* SeOBr₂ [#19]: r²SCAN+D4 net moment 0.00 μB/atom
* GdZnSi [P-6m2]: GGA-PBE net moment 2.41 μB/atom
* RbZn4P3 [P4/mmm]: r²SCANh net moment 0.00 μB/atom
* ZnNi₇ [#225]: r2SCAN meta-GGA net moment 0.54 μB/atom